First-principles data

[GGA-PBE] rock-salt ScSb, (001) slab, thickness t = 8.8 Å: N(E) within ~0.2 eV of EF = 0.186 states/eV per atom
[optB88-vdW] MgLaAuAl (F-43m), (110) slab, thickness t = 7.6 Å: work function Φ = 3.74 eV
[GGA-PBEsol] Ge3Si2 (P1), Sb substituting for Ge (site 2 of 6), 1 in 18: a-axis length = 3.961 Å, b-axis lattice constant = 5.621 Å, c = 10.51 Å, average bond length at the dopant site (4 nearest neighbors) = 2.613 Å, ΔV/V (per-atom volumes) = 1.863 %
[SevenNet-l3i5 (machine-learned potential)] Li6SbAsO8 (P2), neutral Li vacancy (site 4 of 6), 32-atom cell, chemical potentials of the pure elements: formation enthalpy = 3.97 eV
[HSE06@PBE] rock-salt ZnO (Fm-3m), (001) slab, thickness t = 10.7 Å: ionisation energy = 6.50 eV [experimental value: ZnO (P63mc): ionisation energy 8 eV (approximate)]
[LDA (VWN)] Z phase (NbCrN): N(E) within ~0.4 eV of EF = 0.393 states/eV per atom
[MACE-MPA-0 (machine-learned potential)] HfZr2TiN4 (R3m), C-for-N substitution (next to 3 Hf and 3 Ti), 1 out of 16: ΔE_sub = 1.42 eV
[r²SCAN+D4] Sb2S3 (P-3m1), nanosheet, 1-layer: electron affinity (EA) = 4.99 eV